Formula  Space group  System  Theory  Remark  Result
MgCrGaS$_4$  Imma  Br$_{\mathrm{S}}$ center (next to 1 Cr, 2 Ga and 1 Mg), 1 in 16  r²SCAN  doubtful: the moment doesn't fit the electron count, so bands are partly filled on this k-mesh  total spin moment m$_s$ of the cell 12.78 Bohr magnetons; maximum local spin moment 3.205 Bohr magnetons
Ruddlesden-Popper Ba2SnO4  I4/mmm  Cd substituting for Sn, 1 in 5  PBEsol+SOC  -  total spin moment m$_s$ of the cell 1.992 Bohr magnetons; maximum local spin moment 0.249 Bohr magnetons; largest orbital moment magnitude on any atom 0.018 Bohr magnetons
ordered Cd$_{0.5}$Hg$_{0.5}$Te  I$\bar{4}$2d  Pb$_{\mathrm{Cd}}$ center, 1 in 8  LDA  -  total spin moment m$_s$ of the cell 0.002 Bohr magnetons; maximum local spin moment 0.000 Bohr magnetons
CaTl2Br4  P-1  neutral Br vacancy (2-fold site), 35-atom cell  PBEsol  -  total spin moment m$_s$ of the cell 1 Bohr magnetons; maximum local spin moment 0.155 Bohr magnetons
I  C2  Te substituting for I (site 3 of 4), 1 in 24  TM  -  total spin moment m$_s$ of the cell 1.003 Bohr magnetons; maximum local spin moment 0.358 Bohr magnetons
CaCu$_3$Sn$_4$O$_{12}$  Im$\bar{3}$  N$_{\mathrm{O}}$ center, 1 in 24  r²SCAN  -  total spin moment m$_s$ of the cell 5 Bohr magnetons; maximum local spin moment 0.680 Bohr magnetons
Sc2Br2Cl  C2/m  neutral Li interstitial, 30-atom cell  r2SCAN+D3(BJ)  doubtful  total spin moment m$_s$ of the cell 0.361 Bohr magnetons; maximum local spin moment 0.099 Bohr magnetons
LaO2  Immm  Ti substituting for La, 1 in 10  PBEsol  -  total spin moment m$_s$ of the cell 1 Bohr magnetons; maximum local spin moment 0.190 Bohr magnetons
Na$_2$PtS$_2$  Cmc2$_1$  Cl$_{\mathrm{S}}$ center (7-fold site), 1 in 12  PBEsol  -  total spin moment m$_s$ of the cell 0.995 Bohr magnetons; maximum local spin moment 0.190 Bohr magnetons
CuSiO$_3$  Pmma  As$_{\mathrm{Cu}}$ center, 1 in 6  rVV10  not the ground state  total spin moment m$_s$ of the cell 4 Bohr magnetons; maximum local spin moment 0.621 Bohr magnetons
CsKPdH$_4$  I$\bar{4}$m2  Sr$_{\mathrm{Cs}}$ center, 1 in 4  PBEsol  doubtful  total spin moment m$_s$ of the cell 0.183 Bohr magnetons; maximum local spin moment 0.009 Bohr magnetons
wadsleyite (Mg$_2$SiO$_4$)  -  Mn$_{\mathrm{Mg}}$ center (site 1 of 3), 1 in 8  LDA+U  -  total spin moment m$_s$ of the cell 5 Bohr magnetons; maximum local spin moment 4.590 Bohr magnetons
PbRuTeO$_6$  P312  Li$_{\mathrm{i}}$ (q = 0) center, 27-atom cell  PBEsol  -  total spin moment m$_s$ of the cell 5 Bohr magnetons; maximum local spin moment 1.022 Bohr magnetons
K$_2$Cr$_2$O$_7$  C2/c  V$_{\mathrm{O}}$ (q = 0) center (site 4 of 4), 44-atom cell  TM  doubtful: the run may have ended in a false, metastable or unconverged electronic or spin state  total spin moment m$_s$ of the cell 0.000 Bohr magnetons; maximum local spin moment 0.060 Bohr magnetons
Ba$_2$ZnO$_2$Cl$_2$  C2/m  Sb$_{\mathrm{Zn}}$ center, 1 in 6  r²SCAN  -  total spin moment m$_s$ of the cell 1 Bohr magnetons; maximum local spin moment 0.125 Bohr magnetons
Sr$_2$CuP$_2$O$_8$  C2/m  Si$_{\mathrm{P}}$ center, 1 in 4  r²SCAN  not the ground state  total spin moment m$_s$ of the cell 1 Bohr magnetons; maximum local spin moment 0.392 Bohr magnetons
CsAcS$_2$  R3m  V$_{\mathrm{S}}$ (q = 0) center (site 2 of 2), 28-atom cell  r²SCAN  -  total spin moment m$_s$ of the cell 0.000 Bohr magnetons; maximum local spin moment 0.024 Bohr magnetons
Ga9NAs8  P31m  neutral H interstitial, 36-atom cell  LDA  doubtful: the moment doesn't fit the electron count, so bands are partly filled on this k-mesh  total spin moment m$_s$ of the cell 0.752 Bohr magnetons; maximum local spin moment 0.108 Bohr magnetons
MoO$_3$-II  -  Zr$_{\mathrm{Mo}}$ center, 1 in 8  r2SCAN+rVV10  -  total spin moment m$_s$ of the cell 2 Bohr magnetons; maximum local spin moment 1.534 Bohr magnetons
InPO$_4$  I4$_1$/amd  Sn$_{\mathrm{In}}$ center, 1 in 6  DD-RSH-CAM  doubtful  total spin moment m$_s$ of the cell 0.500 Bohr magnetons; maximum local spin moment 0.189 Bohr magnetons
Cs2Pt3Se4  Fmmm  P substituting for Se, 1 in 16  r2SCAN+D3(BJ)  -  total spin moment m$_s$ of the cell 1 Bohr magnetons; maximum local spin moment 0.199 Bohr magnetons
Sn$_5$Ge$_5$Si$_2$  P3m1  Al$_{\mathrm{Ge}}$ center (site 1 of 5), 1 in 15  LDA  doubtful  total spin moment m$_s$ of the cell 0.343 Bohr magnetons; maximum local spin moment 0.035 Bohr magnetons
OII-HfO$_2$  -  P$_{\mathrm{O}}$ center (3-fold site), 1 in 16  PBEsol  -  total spin moment m$_s$ of the cell 1 Bohr magnetons; maximum local spin moment 0.388 Bohr magnetons
B1 SrO  -  Bi$_{\mathrm{Sr}}$ center, 1 in 16  PBEsol  doubtful: the moment doesn't fit the electron count, so bands are partly filled on this k-mesh  total spin moment m$_s$ of the cell 0.776 Bohr magnetons; maximum local spin moment 0.025 Bohr magnetons